Simulation summary

Gd$_{2}$SnH$_{2}$ [I4/mmm] by r²SCAN => real part ε$_{1}$ of the complex permittivity for 633 nm light 7.7, dielectric loss factor ε″ at 633 nm wavelength 16